## rhombohedral AsInPSb [R3m], at 4 GPa
SCAN results
density of states within about 0.2 eV of the Fermi level: 0.214 states/eV per atom
mean Fermi velocity: 5.741 10⁵ m/s

## tetragonal Al3La2Pd4Si [P-4m2]
rVV10 results
remark: doubtful
density of states within about 0.2 eV of the Fermi level: 0.634 states/eV per atom

## orthorhombic Sc6SeTe [Amm2], +3% equibiaxial strain in (001)
LAK results
remark: doubtful: the average over energy may be far from the value at the Fermi level itself, and can even change the other way
density of states within about 0.2 eV of the Fermi level: 1.094 states/eV per atom

## orthorhombic C4Hf5N [Immm]
DFT-HSE06 results
density of states within about 0.2 eV of the Fermi level: 0.112 states/eV per atom

## A7 P [R-3m]
r²SCAN+rVV10 results
density of states within about 0.2 eV of the Fermi level: 0.137 states/eV per atom

## cubic AuNi4Ti [F-43m], at 5 GPa
OFR2 results
density of states within about 0.2 eV of the Fermi level: 0.617 states/eV per atom

## tetragonal AgCrPd2 [P4/mmm], at 16 GPa
DFT-r2SCAN results
density of states within about 0.2 eV of the Fermi level: 0.592 states/eV per atom
mean Fermi velocity: 4.336 10⁵ m/s
spin polarisation near the Fermi level: 61.63 %
largest spin moment on one atom: 3.508 μB
orbital moment of the most magnetic element: 0.012 μB

## monoclinic Al2Y3Zn4 [C2/m]
DFT (LDA) results
density of states within about 0.2 eV of the Fermi level: 0.659 states/eV per atom

## TiRu2Al5 [Pmmm]
DFT-r2SCAN results
density of states within about 0.2 eV of the Fermi level: 0.298 states/eV per atom

## FeSi2 [Fm-3m]
DFT (LDA) results
density of states within about 0.2 eV of the Fermi level: 0.862 states/eV per atom
mean Fermi velocity: 4.125 10⁵ m/s

## NTi2Zn MAX phase, +2% biaxial strain in (0001), no Poisson relaxation
DFT-PBEsol results
density of states within about 0.2 eV of the Fermi level: 0.487 states/eV per atom
energy relative to the unstrained cell: 11.51 meV/atom
mean in-plane stress, positive in tension: 7.289 GPa

## hexagonal GeIrNi3Si [P-6m2]
DFT (LDA) results
density of states within about 0.2 eV of the Fermi level: 0.568 states/eV per atom

## monoclinic AlGaZn8 [C2/m], -1.5% equibiaxial strain in (001)
r²SCAN+D4 results
density of states within about 0.2 eV of the Fermi level: 0.283 states/eV per atom
mean in-plane stress, positive in tension: -1.345 GPa

## trigonal CoFe2 [P-3m1], +2.4% biaxial strain in (0001), no Poisson relaxation
HSE12s results
density of states within about 0.2 eV of the Fermi level: 0.367 states/eV per atom
spin polarisation near the Fermi level: -45.11 %
largest spin moment on one atom: 3.224 μB

## orthorhombic Al3Au2GaHf2 [Fmmm]
DFT-r2SCAN results
density of states within about 0.2 eV of the Fermi level: 0.359 states/eV per atom

## tetragonal Nb3Ni4 [I4/mmm], +0.75% equibiaxial strain in (110)
DFT-r2SCAN results
density of states within about 0.2 eV of the Fermi level: 0.608 states/eV per atom
energy relative to the unstrained cell: 1.549 meV/atom
mean in-plane stress, positive in tension: 2.696 GPa

## Hf2Mn3Ir [R-3m], spins up-up-down
DFT-r2SCAN results
density of states within about 0.2 eV of the Fermi level: 0.701 states/eV per atom
spin polarisation near the Fermi level: 3.22 %
largest spin moment on one atom: 2.538 μB

## Ag7Cu [I4/mmm]
DFT-r2SCAN results
remark: doubtful
density of states within about 0.2 eV of the Fermi level: 0.239 states/eV per atom

## monoclinic As2La2SSc4 [Cm], -2.4% equibiaxial strain in (001)
DFT-r2SCAN results
remark: doubtful: the average over energy may be far from the value at the Fermi level itself, and can even change the other way
density of states within about 0.2 eV of the Fermi level: 0.833 states/eV per atom

## La6GePb2 [Amm2], on the lattice of La6GeSb2
DFT-HSE06 results
density of states within about 0.2 eV of the Fermi level: 0.644 states/eV per atom

## monoclinic Mo3Se4Te2 [Cm], at 4.5 GPa
r²SCAN+rVV10 results
density of states within about 0.2 eV of the Fermi level: 0.555 states/eV per atom

## Se3Te5Ti4, sheet
r²SCAN+rVV10 results
density of states within about 0.2 eV of the Fermi level: 0.364 states/eV per atom

## hexagonal C2SbSnZr4 [P-6m2], at 9 GPa
DFT-HSE06 results
density of states within about 0.2 eV of the Fermi level: 0.308 states/eV per atom

## orthorhombic AlTi5 [Cmmm], +1.6% equibiaxial strain in (001)
v2-sregTM results
remark: doubtful: the average over energy may be far from the value at the Fermi level itself, and can even change the other way
density of states within about 0.2 eV of the Fermi level: 1.266 states/eV per atom